Computed values

CaWSe4 in I4_1/a, tetragonal by DFT-PBEsol (remark: without LO-TO splitting) => ω_max(Γ) 309 1/cm
ThOsH6 in R-3m, rhombohedral by DFT-r2SCAN => volume 8.7 Å^3/atom
ordered Cs0.5Li0.5I in P4/nmm, tetragonal by DFT-r2SCAN => computed direct band gap 4.629 eV
NiYScSiO6 in R3, rhombohedral by PBEsol+DMFT => max. long-lived d moment (PM state) 1.861 μB, largest equal-time local magnetic moment of any d shell 1.903 μB
Ca2Zn3 in P-3m1, trigonal by DFT-PBEsol => electron-phonon resistivity at 300 K 17.0 μΩ·cm
NiAgTe in P4/nmm, tetragonal by DFT-PBEsol => N(E) within ~0.2 eV of EF 0.530 states/eV per atom, arithmetic mean of the Voigt and Reuss shear moduli 20.92 GPa, Young's modulus (Voigt–Reuss–Hill average) 58.57 GPa, stiffness matrix element C11 139.4 GPa, stiffness matrix element C12 71.46 GPa, stiffness matrix element C13 73.31 GPa
ordered W0.5Mo0.5O2 in Cmmm, orthorhombic, -1.5% uniaxial strain along [001] by DFT-PBEsol => N(E) within ~0.2 eV of EF 0.268 states/eV per atom, direction-averaged Drude plasma frequency 4.075 eV, mean ρ0 × λ over crystal directions 16.56 10⁻¹⁶ Ω m², strain energy 3.219 meV atom⁻¹, applied uniaxial stress (σ > 0 for tension) -6.702 GPa
Hf3ZrC in Pm-3m by DFT-PBEsol => volume 18.5 Å^3/atom
MnFe2Co3 in P4/mmm, tetragonal, +2.4% biaxial strain in the (110) plane, other dimensions held by r²SCAN+rVV10 => magnetic moment per atom 2.34 μB per atom
ordered BaSe0.5Te0.5 in R-3m, rhombohedral by DFT-PBEsol => volume 38.3 Å^3/atom
Au3Zn in Cmmm, orthorhombic, on the lattice of Au3Ag by r²SCAN+D3(BJ)-ATM+SOC (remark: doubtful) => mean Fermi velocity ⟨vF⟩ 10.48 10⁵ m/s
Ti2NbMoN4 in P-6m2, hexagonal by DFT-r2SCAN => ρph(300 K) in the ab plane 51.31 μΩ·cm, e-ph resistivity at 300 K (I ∥ c) 683.3 μΩ·cm, λ 0.607, electronic MFP λe (T = 300 K) 2.086 nm
InAl3P2Sb2 in Cm, -1% biaxial strain in the (001) plane by DFT-r2SCAN => volume 25.5 Å^3/atom
ordered Si0.4Ge0.6 in C2/m, monoclinic by DFT-HSE06 => computed direct band gap 1.441 eV
Cd4S2SeTe in R3m by BEEF-vdW => volume 30.1 Å^3/atom
Nb3VO10 in Pm by r²SCAN+rVV10 (remark: doubtful: it includes the strain energy of another functional's geometry) => enthalpy of mixing ΔH_mix from the Pmmn end members V2O5 and Nb2O5 12.43 meV atom⁻¹